Computed values

crystal & symmetry & system & functional & result \\
\hline
FeNi6Ge & P4/mmm & +0.8% uniaxial strain along [001] & PBEsol & total energy per atom referenced to zero strain 0.336 meV atom⁻¹; uniaxial stress σ (positive in tension) 1.356 GPa \\
LaYSbBi & R3m & -1% uniaxial strain along [11-20] & PET-MAD-S 1.6 (machine-learned potential) & total energy per atom referenced to zero strain 0.608 meV atom⁻¹; uniaxial stress σ (positive in tension) -0.562 GPa \\
CuAgAl2Te4 & P1 & +1% biaxial strain in the (001) plane & SevenNet-0 (machine-learned potential) & total energy per atom referenced to zero strain 1.127 meV atom⁻¹; mean biaxial stress (tension positive) 0.609 GPa \\
Sn2PtS3Se3 & P3m1 & +1% uniaxial strain along [1-100], other dimensions held & rev-vdW-DF2 & total energy per atom referenced to zero strain 0.848 meV atom⁻¹; uniaxial stress σ (positive in tension) 1.258 GPa \\
Bi3SbSeTe5 & R3m & +3% biaxial strain in the (0001) plane & rev-vdW-DF2 & total energy per atom referenced to zero strain 11.14 meV atom⁻¹; mean biaxial stress (tension positive) 1.740 GPa \\
TlInCl6 & C2 & -3.6% biaxial strain in the (001) plane, other dimensions held & r2SCAN+D3(BJ) & total energy per atom referenced to zero strain 14.46 meV atom⁻¹; mean biaxial stress (tension positive) -2.342 GPa \\
In2SbAs & P-4m2 & +1% uniaxial strain along [110] & LDA & total energy per atom referenced to zero strain 0.311 meV atom⁻¹; uniaxial stress σ (positive in tension) 0.385 GPa \\
TiCl3 & - & atomically thin sheet, +2% uniaxial strain along a shortest lattice vector & PET-OMat-S (machine-learned potential) & total energy per atom referenced to zero strain 0.586 meV atom⁻¹; σ_2D (uniaxial, tensile positive) 0.346 N/m \\
Al5GaN5As & P1 & +1.2% biaxial strain in the (001) plane & PET-MAD-S 1.6 (machine-learned potential) & total energy per atom referenced to zero strain 3.323 meV atom⁻¹; mean biaxial stress (tension positive) 3.631 GPa \\
Hg3Cu7 & C2/m & +1.5% uniaxial strain along [001] & PET-OMAD-S (machine-learned potential) & total energy per atom referenced to zero strain 0.823 meV atom⁻¹; uniaxial stress σ (positive in tension) 1.223 GPa \\
Fe7Pt & Cmmm & -1% biaxial strain in the (010) plane & PET-OMat-S (machine-learned potential) & total energy per atom referenced to zero strain 2.544 meV atom⁻¹; mean biaxial stress (tension positive) -3.397 GPa \\
ZrCo5NiGe6 & Cmm2 & -2% biaxial strain in the (010) plane & MACE-MPA-0 (machine-learned potential) & total energy per atom referenced to zero strain 12.98 meV atom⁻¹; mean biaxial stress (tension positive) -8.107 GPa \\